Within HSE06, the (001) surface plane of monoclinic Ni₅Pt₂ (C2/m, no. 12) (slab thickness = 11.3 Å) (remark: doubtful) is found to have a work function of 4.13 eV.
The (010) surface plane of monoclinic AgH₃NBr (P2₁/m, no. 11) (slab thickness = 5.9 Å) was studied in HISS, where its calculated smallest direct gap equals 4.339 eV.
BaBi2Al2O7 (R32) was studied in MACE-MPA-0 (machine-learned potential), where its ΔEf equals -2.38 eV atom⁻¹.
Ir substituting for Pt (Ir_{Pt}) (next to 5 Al and 7 Pt) in orthorhombic Al₃Pt₅ (Pbam, no. 55) (substitution level 1/20) was studied in LDA, where its DOS within ~0.4 eV of EF equals 0.267 states/eV per atom.
Within r2SCAN, a neutral Ga-on-P antisite defect (Ga_{P}) (site 2 of 7) in orthorhombic Al₄Ga₂InP₇ (Imm2, no. 44) (supercell size: 28 atoms) (remark: doubtful: the moment doesn't fit the electron count, so bands are partly filled on this k-mesh) is found to have a net spin magnetic moment per cell of 1 μ_B and a maximum local spin moment of 0.191 μ_B.
monoclinic Au₂Mg₂Ba₂SiGe₃ (C2, no. 5) was studied in r2SCAN, where its DOS within ~0.4 eV of EF equals 0.268 states/eV per atom and its enthalpy of mixing ΔH_mix from the I4̄m2 end members BaMgAuSi₂ and BaMgAuGe₂ equals -3.158 meV per atom.
Within HISS, the (100) surface plane of orthorhombic Au₂RbPSe₄ (I222, no. 23) (slab thickness = 12.8 Å) (remark: doubtful: it includes the strain energy of another functional's geometry) is found to have a surface energy per unit area of 0.22 J m⁻².
hexagonal AlV₄C₂P (P6̄m2, no. 187) was studied in SevenNet-l3i5 (machine-learned potential), where its ΔEf equals -0.63 eV atom⁻¹.